freestanding (-111)-oriented monoclinic ZrO2 (P21/c) thin film with a thickness of 8 cation layers, in-plane lattice relaxed, with areas as cut, bare
functional: r2SCAN+rVV10
remark: not checked against measurements
mean cation Bader charge in cation layer 1 (counted from the surface, mean of both faces): 2.64 e
mean cation Bader charge in cation layer 2 (counted from the surface, mean of both faces): 2.68 e
mean cation Bader charge in cation layer 3 (counted from the surface, mean of both faces): 2.67 e
mean cation Bader charge in cation layer 4 (counted from the surface, mean of both faces): 2.67 e

freestanding (011)-oriented monoclinic Hf0.5Zr0.5O2 (P21/c) thin film with a thickness of 3 cation layers, Hf and Zr in alternate planes, bare
functional: r2SCAN+rVV10
remark: not checked against measurements
mean cation Bader charge in cation layer 1 (counted from the face with the higher vacuum level): 2.59 e
mean cation Bader charge in cation layer 2 (counted from the face with the higher vacuum level): 2.63 e
mean cation Bader charge in cation layer 3 (counted from the face with the higher vacuum level): 2.56 e

free-standing (001)-cut slab of Pbca TiO2 (brookite) containing 4 layers of metal atoms, indexed on a 9.2 × 5.4 × 5.1 Å cell, bare
functional: r2SCAN+rVV10
remark: not checked against measurements
mean cation Bader charge in cation layer 1 (counted from the surface, mean of both faces): 2.27 e
mean cation Bader charge in cation layer 2 (counted from the surface, mean of both faces): 2.33 e

free-standing (001) slab of antipolar orthorhombic (Pbca) HfO2 with 6 cation layers, indexed on a 10.0 × 5.2 × 5.0 Å cell, at +1.5% biaxial strain, bare
functional: r2SCAN+rVV10
remark: not checked against measurements
mean cation Bader charge in cation layer 1 (counted from the surface, mean of both faces): 2.58 e
mean cation Bader charge in cation layer 2 (counted from the surface, mean of both faces): 2.66 e
mean cation Bader charge in cation layer 3 (counted from the surface, mean of both faces): 2.67 e

freestanding rutile-type SnO2 (P42/mnm) nanosheet with (100) faces and a thickness of 6 cation layers, 2×1 cell, with 2 HF taken up on each face per 30 Å² cell
functional: r2SCAN+rVV10
remark: not checked against measurements
mean cation Bader charge in cation layer 1 (counted from the surface, mean of both faces): 2.64 e
mean cation Bader charge in cation layer 2 (counted from the surface, mean of both faces): 2.60 e
mean cation Bader charge in cation layer 3 (counted from the surface, mean of both faces): 2.60 e

a free-standing (11-20) film of 10 cation layers cut from wurtzite (P63mc) ZnO, in-plane lattice relaxed, with areas as cut, bare
functional: r2SCAN+rVV10
remark: not checked against measurements
mean cation Bader charge in cation layer 1 (counted from the surface, mean of both faces): 1.22 e
mean cation Bader charge in cation layer 2 (counted from the surface, mean of both faces): 1.26 e
mean cation Bader charge in cation layer 3 (counted from the surface, mean of both faces): 1.26 e
mean cation Bader charge in cation layer 4 (counted from the surface, mean of both faces): 1.27 e
mean cation Bader charge in cation layer 5 (counted from the surface, mean of both faces): 1.27 e

freestanding rutile-type GeO2 (P42/mnm) nanosheet with (110) faces and a thickness of 4 cation layers, 2×1 cell, with 2 × (O replaced by NH) on each face per 36 Å² cell
functional: r2SCAN+rVV10
remark: not checked against measurements
mean cation Bader charge in cation layer 1 (counted from the surface, mean of both faces): 2.43 e
mean cation Bader charge in cation layer 2 (counted from the surface, mean of both faces): 2.59 e

free-standing (100) nanosheet of β-Ga2O3 (C2/m) containing 2 layers of cations, indexed on a 12.2 × 3.0 × 5.8 Å cell, bare
functional: r2SCAN+rVV10
remark: not checked against measurements
mean cation Bader charge in cation layer 1 (counted from the surface, mean of both faces): 1.93 e